DFT results

## intermetallic FeAl3 (0 0 1) [#136], 9.4 Å slab
r²SCAN results
E_surf: 2.30 J/m^2

## platinum zinc germanide (Pt2ZnGe2) [#164], (0001) slab, 10.3 Å slab
HSE06 results
remark: doubtful: it includes the strain energy of another functional's geometry
E_surf: 0.59 J/m^2